DFT results

excess carbon atom in a-TiN, averaged over cells | r2SCAN (remark: not checked against measurements; a site's energy may be too low, if the glass itself settled; a most stable site has a host atom moved to another place, and a lower one may have been missed; leaves out a cell with no converged saddle; a learned potential made the glass) | zero-point vibrational correction to E_a for diffusion: -0.01 eV
BN in F4̄3m, cubic, Na at the B position (Na_{B}), q = +1, 3 unpaired spins | PBEsol (partly with r²SCAN force constants) + T-matrix (remark: not checked against measurements; the defect's scattering is probably a little low; a charged defect's resonance can depend on the cell's size; leaves out scattering by the defect's spin or reorientation; from a small supercell, whose images affect the defect strongly) | lowest phonon resonance frequency (sharp or broad resonance) in the scattering phase shifts: 4.9 THz
non-crystalline In-Ga oxide of metal composition In:Ga = 2:1, O atom (bonded to 2 In and 1 Ga; 3.21 Å from the defect) at an O vacancy (charge +2; the missing O was bonded to 1 In and 2 Ga; nearest metals Ga at 2.1 Å, In at 2.2 Å, Ga at 2.6 Å, Ga at 2.8 Å and In at 3.6 Å) | LAK on r²SCAN geometries (remark: such values missed their lab check; a learned potential made the glass; includes a lasting rearrangement of the glass; the sign means little, as η is near 1) | electric quadrupole coupling constant C_Q of the O-17 nucleus: -4.75 MHz
rock-salt MgO, Cu at the Mg position (Cu_{Mg}), M_tot = 2 μ_B at q = +1, M_tot = 1 μ_B at q = 0 | r2SCAN (remark: from an extrapolated curve; such barriers missed their lab check, and real ones can be far lower) | classical barrier to electron trapping by the defect in charge state +1, from configuration-coordinate curves: 2.46 eV | ΔE_b for hole capture, q = 0 (classical, from potential energy curves along the configuration coordinate): 0.01 eV